DFT results

When ordered Rb1.5K1.5CuO (P-4m2, #115) is calculated with PBE (remark: doubtful: the gap is so narrow that the bands may be inverted), the harmonic average of the effective mass of holes over crystal directions is 1.125 m_e. When Mn2PtZn (P4/mmm) is calculated with PBE, the volume is 14 Å^3/atom. We ran SCAN on SnReO5 (Amm2) (remark: doubtful: it includes the strain energy of another functional's geometry) and found that its heat of formation is -1.5 eV atom⁻¹. We ran RPBE on ordered Mg0.5Zn0.5Cl2 (Cmmm, #65) and found that its calculated E_g is 3.3 eV. We ran HSE06 on ordered Sc0.25In0.5Ga0.25N (Cm, #8) (-1.5% biaxial strain in the (001) plane, other dimensions held) and found that its calculated direct gap E_g,dir is 2.215 eV. When ordered Ge0.25Si0.75O2 (C2/m, #12) (+0.5% biaxial strain in the (100) plane) is calculated with CHGNet 0.3.0 (machine-learned potential), the strain energy E_s is 0.556 meV atom⁻¹ and the average in-plane stress (tensile positive) is 2.152 GPa. When In2Ga2S3Se (Pm) is calculated with PBE, the volume is 25 Å^3/atom. When CsLaAl2Ge2 (Pmm2, #25) is calculated with PBEsol (remark: doubtful: it includes the strain energy of another functional's geometry), the heat of formation is -0.2 eV atom⁻¹.